Computed values

| Compound | Symmetry | System | Functional | Remark | Result | experimental value |
|---|---|---|---|---|---|---|
| K₂AsOF₅ | I4mm | - | hybrid DFT (HSE06) | - | c44 8.79 GPa; VRH Poisson's ratio 0.309; longitudinal sound speed in the polycrystalline material 3.236 km/s; isotropic aggregate VS 1.702 km/s; ΘD (elastic) 224.5 K | - |
| HfRuGa | P-62m | (10-10) surface, 12.1 Å film | DFT (r2SCAN) | - | electronic DOS in a window of about ±0.2 eV centered on the Fermi energy 0.550 states/eV per atom | - |
| purple plague (AuAl₂) | Fm3̄m | Ag_Au defect, 1-in-8 replacement | SOGGA11 | - | electronic DOS in a window of about ±0.4 eV centered on the Fermi energy 0.300 states/eV per atom | - |
| MgV2O2F8 | - | neutral V vacancy in a sheet, 26-atom cell | hybrid DFT (HSE06) | doubtful | ionization potential (IP) 10.26 eV | - |
| Mg₉In₂Sn | P4/mmm | Inᵢ[0] defect, 24-atom simulation cell, with respect to the elemental phases | TPSS | doubtful: it includes the strain energy of another functional's geometry | energy of formation 2.58 eV | - |
| beta-lead dioxide(001) | P4₂/mnm | slab thickness = 8.5 Å | hybrid DFT (HSE06) | - | theoretical VBM–CBM gap 1.00 eV | bulk PbO2 (β, P42/mnm): optical gap 1.7 eV |
| SrPtCuAl₅(010) | Imm2 | slab thickness = 14.6 Å | DFT-PBEsol | - | E_vac − EF 3.90 eV | - |
| Na₂AcSbTe₄ | P2/m | - | B3PW91 | - | theoretical widest band gap in the vicinity of the Fermi level 1.704 eV; theoretical HOMO-LUMO energy gap ΔEHL 1.704 eV | - |